[ωB97X-D3(BJ)] reactant complex of the gas-phase ligand exchange TiCpCl3 + AlH3 → TiHCl3 + AlH2Cp, singlet spin state: Ti–C separation for the bond that undergoes scission in the reaction = 2.28 Å, Mayer bond order (MBO) of the Ti–C bond cleaved during the reaction = 2.30, Al–H separation for the bond that undergoes scission in the reaction = 1.68 Å, Mayer bond order (MBO) of the Al–H bond cleaved during the reaction = 0.45, d(Ti–H) for the bond formed by the reaction = 1.81 Å, MBO of the Ti–H bond that forms in the reaction = 0.49
[DFT (PBEsol)] vanadium disilicide (VSi₂) [P6₂22, No. 180], disorder due to antisite defects, degree of long-range order 0.50 on a scale from 0 (random) to 1 (ordered), ferromagnetic initial guess (remark: the lattice partly rebuilt itself on relaxing; a cell changed shape, which a film might not allow): approximate V share of the projected DOS at the Fermi level = 86 %, approximate Si share of the projected DOS at the Fermi level = 14 %